DFT results

compound, space group, theory, calculated smallest direct gap [eV]
Cu2AlGaS4, #82, HSE, 2.604